Simulation summary

| Compound | Symmetry | Case | Theory | Remark | Result | lab value |
|---|---|---|---|---|---|---|
| intermetallic ZnIn2 | Fm-3m | Tl_In defect, 1/16 substitution | BLYP | doubtful | density of states within about 0.4 eV of the Fermi energy 0.333 states/eV per atom | - |
| HfTiSe4 | P2/m | Ta substituting for Ti, 1 in 4 | r2SCAN | - | density of states within about 0.4 eV of the Fermi energy 0.327 states/eV per atom | - |
| intermetallic LuPd4 | I4/m | - | HSE06 | - | density of states within about 0.4 eV of the Fermi energy 0.289 states/eV per atom | - |
| Cu3AsS4 | P-43m | P_As defect, 1/4 substitution | r2SCAN | - | density of states within about 0.4 eV of the Fermi energy 0.341 states/eV per atom | - |
| uranium nitride (UN) | Fm-3m | - | r2SCAN | - | density of states within about 0.4 eV of the Fermi energy 1.270 states/eV per atom; spin polarization near E_F 56.06 %; largest local spin magnetic moment μ_spin 1.313 Bohr magnetons | ordered moment = 0.75 μB (NaCl type, for U, extrapolated to 0 K, neutron diffraction) |
| V2Pt3Se5Te5 | P1 | - | rVV10 | - | density of states within about 0.4 eV of the Fermi energy 0.509 states/eV per atom; spin polarization near E_F 37.27 %; largest local spin magnetic moment μ_spin 1.147 Bohr magnetons | - |
| strontium rhodium cobalt silicide (SrRhCoSi2) | I-4m2 | - | r2SCAN+rVV10 | - | density of states within about 0.4 eV of the Fermi energy 0.385 states/eV per atom | - |
| scandium tantalum germanide (Sc10TaGe5) | C2/m | dopants close together | LDA | - | density of states within about 0.4 eV of the Fermi energy 0.878 states/eV per atom | - |